Calculated properties

## the reaction Mo((CH3)3CN)2(N(CH3)2)2* → Mo((CH3)3CN)2(CH3NCH2)(N(CH3)2)* + H* on Mo(111)
harmonic transition-state theory on rev-vdW-DF2 results
remark: this method missed its lab check on barriers
log10(kf/s⁻¹) at 200 °C: 12.4
log10(kf/s⁻¹) at 300 °C: 12.5
log10(kf/s⁻¹) at 400 °C: 12.5
base-10 logarithm of the per-site reverse rate constant in s⁻¹ at 300 °C and unit coverages: 3.7
log10 of the reactive sticking coefficient at 300 °C: 0.0